{"compound": "aqueous cleavage of the Si-N bond of Si(SiH3)3-NHSiH3 (a cluster model of silicon-rich nitride) by acid hydrolysis with H3O⁺", "system": "3 further explicit waters, etchant at 1 mol/L, associative path", "method": "LC-ωPBE-D3(BJ)/SMD//B3LYP-D4", "remark": "this method missed its lab check", "G(reactant complex) − G(separated reactants) at 25 °C [kJ mol⁻¹]": 20.5, "ΔG of the adduct intermediate with respect to the separate reactants at 25 °C [kJ mol⁻¹]": 31.1, "Gibbs energy ΔG of the post-reactive complex relative to the reactants at infinite separation (25 °C) [kJ mol⁻¹]": -15.5}
{"compound": "niobium nitride (NbN)", "space_group": "No. 225", "system": "in shear on (110) along [001], other stresses relaxed", "method": "r²SCAN", "remark": "in r2SCAN the structure is unstable, or nearly so, even before it's strained", "length of the most stretched Nb–N bond at 48.1% shear strain [Å]": 2.324}
{"compound": "amorphous In-Ga-O with In:Ga = 2:1", "system": "O atom (bonded to 1 In and 2 Ga; 2.76 Å from the defect) at an O vacancy holding one H (charge +1; as H on metal; the missing O was bonded to 2 In and 2 Ga; nearest metals Ga at 1.8 Å, In at 2.2 Å, Ga at 2.3 Å, In at 2.4 Å and Ga at 3.4 Å)", "method": "r²SCAN", "remark": "such values missed their lab check; a learned potential made the glass; the structure isn't a minimum in HSE06", "¹⁷O quadrupole coupling constant (C_Q) [MHz]": 6.25, "asymmetry parameter η of the electric field gradient tensor": 0.53}
{"compound": "alpha-alumina", "space_group": "No. 167", "system": "Mg_Al–Zr_Al, charge -1, spin 1/2, about C1 symmetry, nucleus: Al with 6 O at 1.80 to 2.00 Å, 3.27 Å from the atom with the most spin", "method": "DD-PBE0 on HSE06 geometries", "²⁷Al CQ [MHz]": -4.47, "Voronoi spin population of the atom [electrons]": 0.005}
{"compound": "the reaction OH* → H* + O* on Ir(211) precovered with 9.1 O per nm²", "system": "1.09 nm² cell", "method": "rev-vdW-DF2", "remark": "the layer has a lower arrangement that the search missed; the layer rearranges into a higher form than its reference, and a lower one may exist; the search may have missed a lower arrangement of the layer", "O-H bond length in the transition state (breaking bond) [Å]": 1.48, "rigid-slab imaginary frequency at the first-order saddle point, given as a positive number [cm^-1]": 1081, "transition-state net Bader charge of the adsorbate [e]": -0.53, "ZPE difference between transition state and initial state [eV]": -0.20}
{"compound": "In-Ga-Zn oxide (amorphous, 10:1:1 metal atomic ratio)", "system": "O atom (bonded to 2 In and 1 Ga; 2.93 Å from the defect) at an O vacancy holding one H (charge +1; as H on metal; the missing O was bonded to 2 In and 1 Ga; nearest metals In at 1.8 Å, In at 2.2 Å, Ga at 2.8 Å, In at 3.2 Å and In at 3.6 Å)", "method": "HSE06 on r²SCAN geometries", "remark": "such values missed their lab check; a learned potential made the glass", "¹⁷O quadrupole coupling constant (C_Q) [MHz]": 5.33}
{"compound": "am-Ga2O3", "system": "Ga atom (neighbours O at 1.90, 1.90, 1.93, 2.01 and 2.03 Å; nearest metal Ga at 2.86 Å; 3.57 Å from the defect) at an O vacancy (charge +2; the missing O was bonded to 3 Ga; nearest metals Ga at 1.4 Å, Ga at 2.0 Å, Ga at 2.3 Å, Ga at 2.7 Å and Ga at 3.3 Å)", "method": "LAK ΔSCF on r²SCAN geometries", "remark": "not checked against measurements; a learned potential made the glass; without the cell's charged background, about 0.2 eV higher per unit of positive charge", "ΔBE(Ga 2p) relative to the Ga mean in the defect-free film [eV]": -0.03}
{"compound": "migration of Sb atoms through the bulk rhodium lattice", "method": "RPBE", "remark": "the same calculation in r2SCAN missed its lab check", "migration energy of the substitutional antimony–rhodium vacancy complex [eV]": 1.81}
{"compound": "In-Ga-Zn oxide (amorphous, 1:1:4 metal atomic ratio)", "system": "O atom (bonded to 2 In and 2 Zn at 2.00 to 2.20 Å), defect-free, quenched sample 6", "method": "r²SCAN", "remark": "such values missed their lab check; a learned potential made the glass", "¹⁷O quadrupole coupling constant (C_Q) [MHz]": 2.37, "asymmetry parameter η of the electric field gradient tensor": 0.56}
{"compound": "gas-phase dissociative electron attachment e⁻ + BH(tBu)2 → BH(tBu) + tBu⁻", "method": "CCSD(T)//ωB97X-D3(BJ)", "remark": "not checked against measurements", "0 K thermochemical threshold energy [eV]": 4.03}
{"compound": "protolysis reaction TiCl4(g) + CH3CH(CH3)OH(g) → Ti(CH3CH(CH3)O)Cl3(g) + HCl(g)", "method": "ωB97M-V//ωB97X-D3(BJ)", "remark": "this method missed its lab check on transition metals' reaction enthalpies", "ΔGr at 1 bar and 200 °C [kJ mol⁻¹]": -23.5, "ΔGr at 1 bar and 300 °C [kJ mol⁻¹]": -21.5, "ΔGr at 1 bar and 400 °C [kJ mol⁻¹]": -19.5}
{"compound": "boron-assisted abstraction MoBr4* + B* → MoBr3* + BBr* on Mo(110) precovered with 23.2 B per nm²", "system": "1.12 nm² cell", "method": "harmonic transition-state theory on r²SCAN+rVV10//rev-vdW-DF2", "remark": "the same calculation in rev-vdW-DF2 missed its lab check on clean surfaces' barriers; the path may rise further; only an estimate, as no saddle converged; may be too fast, as any rise to the separated fragments isn't counted", "log10 of the forward rate constant in s⁻¹ at 200 °C, per site at unit coverages": 5.2, "log10 of the forward rate constant in s⁻¹ at 300 °C, per site at unit coverages": 6.4, "log10 of the forward rate constant in s⁻¹ at 400 °C, per site at unit coverages": 7.3}
{"compound": "amorphous In-Zn oxide (In:Zn = 1:1)", "system": "Zn atom (bonded to 4 O; 3.07 Å from the defect) at an O vacancy holding one H (charge +1; as H on metal; the missing O was bonded to 1 In and 3 Zn; nearest metals Zn at 2.0 Å, In at 2.2 Å, Zn at 2.3 Å, In at 3.0 Å and Zn at 3.1 Å)", "method": "HSE06 on r²SCAN geometries", "remark": "such values missed their lab check; a learned potential made the glass; includes a lasting rearrangement of the glass", "electric quadrupole interaction constant C_Q(⁶⁷Zn) [MHz]": -21.2}
{"compound": "alpha-quartz SiO2", "space_group": "P3221", "system": "Ga on Si's site next to S on O's site, charge 0, spin 1/2, about C1 symmetry, nucleus: O with 2 Si at 1.59 to 1.62 Å, 3.02 Å from the atom with the most spin", "method": "HSE", "a_iso(¹⁷O) [MHz]": -2.71, "¹⁷O anisotropic hfi parameter (A∥ − a)/2 [MHz]": -4.72, "CQ(¹⁷O) [MHz]": -5.34, "ηQ": 0.28, "Voronoi spin population of the atom [electrons]": 0.026, "s-orbital spin population in the atom's PAW sphere [electrons]": 0.001}
{"compound": "α-Ga2O3 (R-3c) doped with Si on 3.12% of the Ga sites (1.3×10²¹ cm⁻³)", "system": "periodic array of neutral dopants, at the undoped r2SCAN lattice, no spin-orbit coupling", "method": "r²SCAN", "remark": "the same calculation in HSE06 missed its lab check", "computed change in Eg with doping (host-like valence edge to host-like conduction edge) [eV]": -0.060}
{"compound": "gas-phase ligand exchange between Rh(CH2CHCH2)(CO)2 and GeH4 to form RhH(CO)2 and GeH3CH2CHCH2", "method": "ωB97X-D3(BJ)", "internuclear separation of the reacting Rh–C bond in the first reactant [Å]": 2.17, "Rh–C Mayer bond order in the first reactant (reacting bond)": 1.51, "Rh partial charge in the first reactant (Hirshfeld scheme) [e]": 0.16, "internuclear distance of the reacting Ge–H bond in the second reactant [Å]": 1.53, "Ge-H Mayer BO (reacting bond, reactant 2)": 0.96, "Hirshfeld atomic charge q(Ge) in the second reactant [e]": 0.24}
{"compound": "polar orthorhombic (Pca21) Hf0.5Zr0.5O2 with Sr on 3.12% of the cation sites and compensating vacancies on 1.56% of the O sites", "system": "(111) film at 0% biaxial strain, one quasi-random Zr16Hf15SrO63 cell, uniform polarization reversal with oxygen crossing the cation planes, through Pbcm", "method": "r²SCAN+rVV10", "remark": "this method missed its lab check; real films switch at far lower fields", "intrinsic switching field from the maximum slope of the energy path, forward [MV/cm]": 17.7, "backward-switching intrinsic Ec, from the steepest gradient of the energy–polarization path [MV/cm]": 16.5}
{"compound": "RhAl", "space_group": "Pm-3m", "system": "Br trapped at a vacancy of Al, Br next to 8 Rh and 6 Al", "method": "RPBE on rescaled r²SCAN geometries", "remark": "not checked against measurements; the small cell strains the interstitial, raising its energy", "vacancy trapping energy of interstitial bromine neglecting zero-point energy (positive when trapping is favorable) [eV]": 5.33, "trapping energy of interstitial bromine at the vacancy (positive if trapping is favourable, including r2SCAN zero-point energy) [eV]": 5.35}
{"compound": "reaction AlH2(Me-amd)* → AlH2* + Me-amd* on Al-terminated NiAl(100)", "system": "Me-amd: N,N'-dimethylacetamidinate", "method": "harmonic transition-state theory on RPBE//rev-vdW-DF2", "remark": "the barrier may be far too high, as the path may not begin at the reactant's lowest pose", "log10(k1/s⁻¹), forward step, T = 200 °C": 8.0, "log10(k1/s⁻¹), forward step, T = 300 °C": 9.1, "log10(k1/s⁻¹), forward step, T = 400 °C": 9.9, "log10 of the backward rate constant in site⁻¹ s⁻¹ at 300 °C and unit coverages": 7.3, "log10 of the reaction probability per gas-surface collision at 300 °C": 0.0}
{"compound": "an O vacancy with added 2 H near the interface of monoclinic HfO2(001) on amorphous SiO2", "system": "2.5 Å into the monoclinic HfO2 from interface 1", "method": "r²SCAN", "remark": "one site in one model; the passivant doesn't stay bonded at the defect; its depth differs with its charge; the same calculation in HSE06 missed its lab check", "height of the +4/+2 charge-state transition level above the valence band maximum of monoclinic HfO2 [eV]": 1.23}
{"compound": "SiGe model cluster Si(OH)3-Ge(SiH3)3 at the first transition state of its silicon–germanium bond cleavage by HF in aqueous medium", "system": "3 further explicit waters, etchant at 1 mol/L, associative path; at this point: Si-F forms", "method": "B3LYP-D4/C-PCM", "d(Si–Ge) for the bond to the leaving group [Å]": 2.382, "abs(ν_imag) [cm^-1]": 165, "silicon–fluorine separation along the forming bond [Å]": 2.209, "angle θ between the incipient bond and the bond to the leaving group (LG) [°]": 81}
{"compound": "H-terminated Si(100)-(2×1) with one H per dimer atom", "system": "reaction Si-H* + P(NMe2)3 → Si-P(NMe2)2* + HNMe2 (ligand exchange on a hydrogen-ended surface), 1.18 nm² cell", "method": "HSE06-D3(BJ)//r²SCAN+rVV10", "remark": "not checked against measurements", "Ea (from the adsorbed state) [eV]": 1.18, "transition-state energy relative to the separated reactants [eV]": 0.58, "effective activation barrier E_eff (maximum height of any state above any preceding state, desorption included) [eV]": 1.18}
{"compound": "amorphous In-Ga-O with In:Ga = 1:5", "system": "O atom (bonded to 3 Ga; 3.65 Å from the defect) at interstitial H (charge +1; as a hydroxyl; nearest metals Ga at 2.3 Å, Ga at 2.5 Å, Ga at 2.5 Å, Ga at 2.7 Å and Ga at 3.2 Å)", "method": "r²SCAN", "remark": "such values missed their lab check; a learned potential made the glass", "¹⁷O quadrupole coupling constant (C_Q) [MHz]": 5.50, "asymmetry parameter η of the electric field gradient tensor": 0.18}
{"compound": "freestanding (112)-oriented tetragonal HfO2 (P42/nmc) thin film with a thickness of 8 cation layers", "system": "indexed on a 3.6 × 3.6 × 5.2 Å cell, with 1 × (3 O replaced by 2 N) on each face per 36 Å² cell", "method": "HSE06 on r²SCAN+rVV10 geometries", "remark": "this method missed its lab check; it may have no barrier to the lower form; only metastable; the k-mesh can miss a band edge", "average bulk-referenced IP of the two surfaces [eV]": 6.94}
{"compound": "In vacancy near the HfO2/InAs(001) interface with In termination", "system": "0.2 Å into the InAs from interface 2, the lower cation-terminated (001) face of InAs against HfO2, at a site bonded to 2 As + 3 O, Fermi level at the VBM of InAs, against tetragonal In", "method": "r²SCAN", "remark": "one site in one model; includes a wider rearrangement of the stack; the carrier is trapped on other atoms nearby; the defect moves or rebonds away from this site; not converged with the cell's size; not checked against measurements", "defect formation energy in charge state 0 [eV]": 3.03}
{"compound": "atomic Pb on a single SnS2 sheet (1T polytype, isolated adatom)", "method": "GGA-PBEsol", "remark": "the same calculation in r2SCAN+rVV10 missed its lab check on barriers", "activation energy for adatom hopping along the easiest direction [eV]": 0.319}
{"compound": "rhombohedral lanthanum aluminate", "system": "Er_Al", "method": "HSE", "no-phonon line energy for electron trapping by the defect in charge state +1 [eV]": 5.16, "Franck-Condon shift dFC for capture of an electron by a center of charge +1 [eV]": 1.28, "average vibrational quantum for electron capture by a centre of charge +1 [meV]": 62, "HR factor S, lower limit (e⁻ capture, charge state +1)": 20.8, "classical barrier for electron capture by multiphonon emission at a center of charge +1 [eV]": 2.96, "emission peak energy for radiative electron capture in charge state +1 [eV]": 3.89}
{"compound": "tungsten (W)", "space_group": "No. 229", "system": "random substitution of tungsten by bromine, 3.0 per 100 lattice sites, atoms at rest, averaged over directions", "method": "r²SCAN + Kubo-Greenwood on PBEsol geometries", "remark": "spin-orbit coupling, which is left out, would probably raise it", "electrical resistivity in the T → 0 limit [micro-ohm cm]": 36.1, "ρ_res/c (c = defect concentration) [μΩ cm per % of sites]": 12}
{"compound": "O vacancy near the a-Al2O3/c-In2O3(001) (bixbyite) interface", "system": "0.0 Å into the amorphous Al2O3 from interface 2", "method": "TASK", "remark": "one site in one model; a metastable level in HSE06; a nearby site is lower; a lower state of another sort isn't counted; includes a wider rearrangement of the stack; a lower structure may be missing; the same calculation in HSE06 missed its lab check", "+2/+1 ionization level above the VBM of bixbyite In2O3 [eV]": 2.35}
{"compound": "In_Hf defect near the interface between amorphous HfO2 and the amorphous InGaZnO4 beneath it", "system": "5.7 Å into the amorphous HfO2 from interface 1, at a site bonded to 7 O, Fermi level at the VBM of amorphous InGaZnO4, against tetragonal In and hcp Hf", "method": "HSE", "remark": "one site in one model; a hybrid's energy for a metal is a doubtful reference; not checked against measurements", "defect formation energy in charge state 0 [eV]": 7.82, "defect formation energy in charge state -1 [eV]": 8.95}
{"compound": "Ge dangling-bond defect of the Ge_2O≡Ge type near the interface of HfO2 on Ge(001)", "system": "0.4 Å into the Ge from interface 2, the lower (001) face of Ge against HfO2, total charge -1, reaction: Ge-H + H in a bond of the channel → bare Ge + H2", "method": "r²SCAN", "remark": "one path at one site in one model; the bonds that change differ from those named; may include a change elsewhere in the stack; an end point may not be fully relaxed; the path dips below its start; the reactants have a lower arrangement; the products have a lower arrangement; not checked against measurements", "reaction energy ΔEr (EFS − EIS) [eV]": -0.71}
{"compound": "In-Ga-Zn oxide (amorphous, 1:1:2 metal atomic ratio)", "system": "Ga atom (bonded to 4 O; 3.87 Å from the defect) at interstitial H (charge -1; as a hydroxyl; nearest metals Zn at 2.5 Å, Ga at 2.5 Å, Zn at 2.6 Å, Ga at 2.7 Å and Zn at 2.8 Å)", "method": "r²SCAN", "remark": "not checked against measurements; a learned potential made the glass; metals trap two of the electrons, and in HSE06 such forms are almost never as stable as charge +1; includes a lasting rearrangement of the glass; without the cell's charged background, about 0.2 eV higher per unit of positive charge; with the core hole its sign may differ", "initial-state Ga 1s binding energy relative to the average for gallium in the defect-free film [eV]": -0.38, "initial-state Ga 1s core-level binding energy shift relative to the same atom in the defect-free structure [eV]": 0.09}